Calculated properties

Task: estimate the r²SCAN result for ZrAgAl (Cmcm).
Answer: unscreened Drude plasma energy 2.84 eV, smallest principal value of unscreened ħω_p 1.95 eV, energy of the lowest-lying plasmon 13.31 eV, solar-weighted absorptance of an optically thick sample 43 %, daylight transmission at 10 nm thickness 18 % and spectral width of the indefinite-permittivity range 0.00 eV